First-principles data

Task: estimate the r²SCAN result for Gd2Zn(SO4)2(TeO3)2 in P-1.
Answer: Weiss temperature θ_W -0.25 K

Q: What does r2SCAN+rVV10 shifted to the HSE06 gap give for PbPuCl6 in R-3?
A: The refractive index extrapolated to infinite wavelength is 1.97, the high-frequency relative permittivity is 3.90, the refractive index at 589 nm is 2.08, the Δn (long-wavelength limit) is 0.047, the Δn at 589 nm is 0.062 and the lowest photon energy with direct absorption coefficient α_dir ≥ 1 μm⁻¹ is 2.32 eV.

Q: What does r²SCAN give for WNa5O4N in Cmc2_1, orthorhombic?
A: The volume per atom is 13.6 A^3/atom.

Task: estimate the r2SCAN+rVV10 result for PbSr3Te4 in P4/mmm, tetragonal.
Answer: hole effective mass in the ab plane 0.18 m_e

Task: estimate the r²SCAN result for MoLaB4 in Pbam, orthorhombic.
Answer: calculated energy band gap 0.29 eV

Task: estimate the r²SCAN result for CuLaSrS3 in Cmcm, orthorhombic.
Answer: elastic stiffness constant C44 -0.4 GPa, elastic stiffness constant C55 34.6 GPa and elastic stiffness constant C66 37.5 GPa

Q: What does r²SCAN give for La2Ir4Ga3Sb in P-4m2?
A: The width of the photon-energy range with hyperbolic dispersion is 0.08 eV and the avg. Im ε_inter for λ from 800 to 2500 nm is 35.

Task: estimate the r²SCAN result for CaNi2Al3 in P6/mmm.
Answer: per-atom electron population of the occupied Ni(3d) states 9.0, normalized first moment of the occupied Ni 3d projected density of states about E_F -2.02 eV, per-atom electron population of the occupied Al(3p) states 2.5 and normalized first moment of the occupied Al 3p projected density of states about E_F -3.27 eV

Task: estimate the r²SCAN result for Sc6CuGa5 in Cmmm (remark: metallic, and in good metals electrons carry most of the heat).
Answer: ratio of bulk modulus to shear modulus 2.02, v_l 5.29 km s⁻¹, S-wave velocity V_S 2.89 km s⁻¹, average sound velocity 3.22 km s⁻¹, Debye temperature T_D 363 K and minimum lattice contribution to the thermal conductivity 0.88 W/(m·K)

Task: estimate the r2SCAN+rVV10 result for SnAg2BaSeS3 in P1, triclinic.
Answer: elastic stiffness constant C24 4.8 GPa, elastic stiffness constant C25 -4.2 GPa, elastic stiffness constant C26 -6.1 GPa, elastic stiffness constant C34 6.6 GPa, elastic stiffness constant C35 -7.4 GPa and elastic stiffness constant C36 -4.4 GPa

Task: estimate the r2SCAN + SOC result for BaPt(AsO4)2 in C2/m.
Answer: valence-band spin-splitting energy 0.00 meV, linear-in-k valence-band spin-splitting parameter 0.00 eV Å, conduction-band spin splitting Δ_c 0.00 meV and conduction band spin splitting parameter α_c 0.00 eV Å

Task: estimate the r²SCAN result for LiHfPd6 in P4/mmm.
Answer: avg. Im ε_inter for λ from 800 to 2500 nm 27